DFT results

- 4H-SiC covered by a-Si₀.₇Mg₀.₃O₁.₇: dielectric-dependent PBE0 (remark: a learned potential made the glass) computed band gap of the dielectric 8.444 eV
- Sb in place of Si at the interface of CoSi2(001) on Si(001), with half a plane of Co, 0.84×10¹⁴ per cm²: r2SCAN (remark: an idealized interface; this method failed its lab check) change in electron barrier height upon doping -0.01 eV
- YSi in contact with ZnTe(001): r2SCAN interface energy E_int -0.23 J/m²
- YZn(111) [Pm3̄m]/WSe₂(0001) [P6₃/mmc] junction: r²SCAN+rVV10 shortest interatomic distance across the interface 2.84 Å, interfacial dipole -1.50 eV
- P2/c InNbO4(010) on I-42m Zr3GeO8(001): r²SCAN+rVV10 with HSE06 band edges valence band lineup (InNbO₄ measured from Zr₃GeO₈) -0.01 eV, conduction band lineup (InNbO₄ measured from Zr₃GeO₈) -0.86 eV
- crystalline PtW deposited on a-HfSiO₄, with 4.5 interfacial O atoms per nm²: r²SCAN with HSE06 band edges (remark: a learned potential made the glass; doubtful) p-SBH 3.651 eV
- Ag₂SO₄(001) [Fddd]/Tl₂BeF₄(100) [Pnma] junction: r²SCAN+rVV10 work of separation 0.48 J/m², shortest interatomic distance across the interface 2.35 Å, interfacial dipole 0.98 eV
- CaSnO₃(010) [Pnma] on top of BaZnOS(010) [Cmcm]: r²SCAN+rVV10 with HSE06 band edges valence band lineup (CaSnO₃ measured from BaZnOS) -0.56 eV, conduction band lineup (CaSnO₃ measured from BaZnOS) 0.27 eV
- Ca₃PN(110) [Pm3̄m] on top of Li₃Sb(110) [Fm3̄m]: r²SCAN+rVV10 with HSE06 band edges valence band lineup (Ca₃PN measured from Li₃Sb) 0.52 eV, conduction band lineup (Ca₃PN measured from Li₃Sb) 1.11 eV
- ZrW₂(111) [Fd3̄m]/CoSn₂(110) [I4/mcm] junction: r²SCAN+rVV10 work of separation 4.44 J/m², shortest interatomic distance across the interface 2.49 Å, ΔΦ (ZrW₂ relative to CoSn₂) 0.70 eV
- WB(001) [I4₁/amd]/LiRhO₂(0001) [R3̄m] junction: r²SCAN+rVV10 (remark: this method failed a lab check: work of separation) work of separation 0.75 J/m²
- RuSc deposited on a-Al₂O₃: r2SCAN (remark: a learned potential made the glass; this method failed a lab check: effective work function on HfO₂) effective work function of the metal on the dielectric 3.607 eV
- HgₓZn₁₋ₓSe (x = 0.1875)/GaAs₁₋ₓPₓ (x = 0.375), (110) orientation, at the in-plane lattice constant of GaAs: HSE06 + SOC valence band lineup (Hg₀.₁₈₇₅Zn₀.₈₁₂₅Se measured from GaAs₀.₆₂₅P₀.₃₇₅) -0.491 eV, computed E_g(Hg₀.₁₈₇₅Zn₀.₈₁₂₅Se) 1.664 eV, computed E_g(GaAs₀.₆₂₅P₀.₃₇₅) 1.548 eV
- Ru2Si on Si(111), with segregated Al: r2SCAN interface energy E_int 0.04 J/m²
- YMg(111) [Pm3̄m]/GaS(0001) [P6₃/mmc] junction: r²SCAN+rVV10 shortest interatomic distance across the interface 2.40 Å, interfacial dipole -2.19 eV
- crystalline ZrN on amorphous ZrO2 with 2 O/nm² between them: r2SCAN (remark: a learned potential made the glass) separated-electrode WF 4.649 eV, unrelaxed work of separation 4.113 J/m²
- YScO₃(001) [Pnma] on top of CdCN₂(112̄0) [R3̄m]: r²SCAN+rVV10 with HSE06 band edges valence band lineup (YScO₃ measured from CdCN₂) -0.57 eV, conduction band lineup (YScO₃ measured from CdCN₂) 2.13 eV
- Im-3m Mo(110) on Pm-3m KMgH3(110): r²SCAN+rVV10 (remark: this method failed a lab check: work of separation) work of separation 1.80 J/m²
- Y₅Si₃ in contact with Si(001), with interfacial P: r²SCAN with HSE06 band edges (remark: this method failed its lab check) n-SBH 0.11 eV, p-SBH 1.01 eV
- YbSi₂(101̄1) [P6/mmm]/LuMg(100) [Pm3̄m] junction: r²SCAN+rVV10 work of separation 2.43 J/m², shortest interatomic distance across the interface 2.73 Å, ΔΦ (YbSi₂ relative to LuMg) 0.84 eV
- HfNi2Ga on AlN(0001): r²SCAN with HSE06 band edges (remark: this method failed its lab check) n-SBH 2.50 eV, p-SBH 3.11 eV
- TiRu(100) [Pm3̄m] on a MgSiAs₂(101) [I4̄2d] substrate: r²SCAN+rVV10 with HSE06 band edges (remark: this method failed a lab check: a barrier's change between two metals on one substrate) n-SBH 0.83 eV, p-SBH 0.93 eV
- ZrSi₂(001) [Cmcm]/HfB₂(101̄1) [P6/mmm] junction: r²SCAN+rVV10 work of separation 2.88 J/m², shortest interatomic distance across the interface 2.05 Å, ΔΦ (ZrSi₂ relative to HfB₂) 0.08 eV
- HfO₂(010) [Pbca]/HfN(100) [Fm3̄m] junction: r²SCAN+rVV10 (remark: an idealized interface; this method failed its lab check) frozen-ion A/C of the interface 0.9 m²/F, interface contribution to EOT (frozen ions) 0.3 Å
- RuAl in contact with β-Ga₂O₃(001): r²SCAN with HSE06 band edges (remark: this method failed its lab check) n-SBH -0.07 eV, p-SBH 4.26 eV
- Ge/Zn₀.₃₁₂₅Mg₀.₆₈₇₅S₀.₈₁₂₅Te₀.₁₈₇₅, (110) orientation, at the in-plane lattice constant of Ge: HSE06 + SOC (remark: this method failed a lab check: barrier for electrons) conduction band lineup (Zn₀.₃₁₂₅Mg₀.₆₈₇₅S₀.₈₁₂₅Te₀.₁₈₇₅ measured from Ge) 0.403 eV
- Si(110)/NiSi₂(110) heterointerface with Se atoms occupying Si sites, incorporated dose: 1.59x10^14 at/cm2: HSE06 (remark: an idealized interface; the same calculation in r2SCAN failed its lab check) energy on the substitutional site in the interior of Si relative to the main interface site 1.37 eV, ΔE (substituting for Si in Si atomic layer 3, relative to the main interface site) 1.10 eV, ΔE vs. main interface site (Si site, atomic layer 1 of Si) 0.00 eV, E(Si site, bulk NiSi₂) − E(main interface site) 1.17 eV
- YNiBi(110) [F4̄3m] on top of TiPtSn(110) [F4̄3m]: r²SCAN+rVV10 with HSE06 band edges valence band lineup (YNiBi measured from TiPtSn) 0.25 eV, conduction band lineup (YNiBi measured from TiPtSn) -0.74 eV
- Ti₅Si₄(001) [P4₁2₁2]/CaO(100) [Fm3̄m] junction: r²SCAN+rVV10 (remark: this method failed a lab check: work of separation) work of separation 1.39 J/m²
- CoPt(101) [P4/mmm] on a KO(110) [Cmce] substrate: r²SCAN+rVV10 with HSE06 band edges (remark: this method failed a lab check: a barrier's change between two metals on one substrate) n-SBH 2.28 eV, p-SBH 1.96 eV
- NiSi₂(111) [Fm3̄m] on a Si₃N₄(0001) [P6₃/m] substrate: r²SCAN+rVV10 with HSE06 band edges (remark: this method failed a lab check: a barrier's change between two metals on one substrate) n-SBH 3.10 eV, p-SBH 2.69 eV
- Si(110) [Fd3̄m] on top of MgF₂(110) [P4₂/mnm]: r²SCAN+rVV10 with HSE06 band edges valence band lineup (Si measured from MgF₂) 6.45 eV, conduction band lineup (Si measured from MgF₂) -2.07 eV